At the DFT-HSE06 level, interstitial oxygen near the interfaces of a Hf0.5Zr0.5O2/SiO2 bilayer dielectric on Si(001) (0.1 Å from interface 4 into the Si, lower (001) Si face in contact with SiO2, 2×Si bonds for Q = 0, 2×Si bonds for Q = -2) (remark: one site in one model; the defect moves or rebonds away from this site; not converged with the cell's size; its depth differs with its charge; this method missed its lab check) shows a U_eff = E(q+1) + E(q−1) − 2E(q) at q = -1 of -0.34 eV. According to RPBE//rev-vdW-DF2, the reaction Ti(CH3)Cl3* → Ti(CH2)Cl3* + H* on Al-terminated Al3Ti(110) precovered with 3.6 CH3CH(CH2)CH3 per nm² (1.4 nm² cell) (remark: a lower path may have been missed; the reactant is unbound in this method, so this means little) has an intrinsic activation energy of the surface step, from the adsorbed reactant of 2.40 eV.